We ran r²SCAN on Sc6GeC2S3 in #12 and found that its average interband ε₂ between 800 and 2500 nm is 8.8.
When VRu2Rh intermetallic in #123 is calculated with HSE06, the computed band gap is 0.00 eV.